Simulation summary

r2SCAN meta-GGA predicts that an In atom (bonded to 5 O at 2.03 to 2.24 Å) in amorphous InGaZnO4 (defect-free, quenched sample 3) (remark: such values missed their lab check, which had only other elements; a learned potential made the glass) has a ¹¹⁵In nuclear quadrupole coupling constant (C_Q) of -280 MHz and an EFG tensor asymmetry of 0.61. HSE06 on r2SCAN geometries gives an In atom (bonded to 5 O; 3.49 Å from the defect) at an O vacancy (charge +2; the missing O was bonded to 4 In; nearest metals In at 2.1 Å, In at 2.2 Å, In at 2.6 Å, In at 2.9 Å and In at 3.5 Å) in amorphous 2:1:1 indium-gallium-zinc oxide (remark: such values missed their lab check, which had only other elements; a learned potential made the glass) a ¹¹⁵In nuclear quadrupole coupling constant (C_Q) of 231 MHz. r2SCAN meta-GGA predicts that an In atom (bonded to 5 O; 3.95 Å from the defect) at an O vacancy holding one H (charge +1; as H on metal; the missing O was bonded to 4 In; nearest metals In at 2.0 Å, In at 2.5 Å, In at 2.6 Å, In at 3.0 Å and In at 3.7 Å) in glassy In2O3 (remark: such values missed their lab check, which had only other elements; a learned potential made the glass) has a ¹¹⁵In nuclear quadrupole coupling constant (C_Q) of -286 MHz and an EFG tensor asymmetry of 0.47. HSE06 on r2SCAN geometries predicts that an In atom (bonded to 5 O and 1 H; to 6 O without the defect; 2.25 Å from the defect) at an O vacancy holding two H (charge +2; as one H on metal and a hydroxyl; the missing O was bonded to 3 In; nearest metals In at 1.8 Å, In at 2.2 Å, In at 2.3 Å, In at 3.7 Å and In at 3.7 Å) in amorphous In-Ga mixed oxide with a molar In-to-Ga ratio of 3:1 (remark: such values missed their lab check, which had only other elements; a learned potential made the glass; the sign means little, as η is near 1) has a ¹¹⁵In nuclear quadrupole coupling constant (C_Q) of -150 MHz. r2SCAN meta-GGA predicts that an In atom (with a share of the trapped electrons; neighbours O at 2.09, 2.18, 2.25 and 2.35 Å; nearest metal In at 2.94 Å; 1.82 Å from the defect) at an O vacancy (charge 0; the missing O was bonded to 2 In and 1 Ga; nearest metals In at 1.6 Å, In at 1.8 Å, Ga at 2.8 Å, In at 3.2 Å and In at 3.9 Å) in amorphous 4:1:1 indium-gallium-zinc oxide (remark: such values missed their lab check, which had only other elements; a learned potential made the glass; includes a lasting rearrangement of the glass) has a ¹¹⁵In nuclear quadrupole coupling constant (C_Q) of -285 MHz and an EFG tensor asymmetry of 0.25. r2SCAN meta-GGA gives an In atom (bonded to 5 O at 2.01 to 2.23 Å) in amorphous 10:1:1 indium-gallium-zinc oxide (quenched structure 3, no defects) (remark: such values missed their lab check, which had only other elements; a learned potential made the glass; the sign means little, as η is near 1) a ¹¹⁵In nuclear quadrupole coupling constant (C_Q) of 161 MHz and an EFG tensor asymmetry of 0.96.